r2SCAN meta-GGA predicts that the point defect V$_{\mathrm{Mo}}^{×}$ (8-fold site) in MoTi in Pmmn, #59 (32-atom simulation cell) has an average DOS within approximately ±0.4 eV of the Fermi level of 0.957 states/eV per atom. r2SCAN meta-GGA gives Ta substituting for Mo (next to 4 S and 2 Se) in MoVS3Se in P1 (1 in 4) an average DOS within approximately ±0.4 eV of the Fermi level of 0.393 states/eV per atom, a spin polarisation in the vicinity of the Fermi level of -25.47 %, a net spin magnetization integrated over the cell of 3.67 μ_B and a maximum local spin moment of 0.962 μ_B.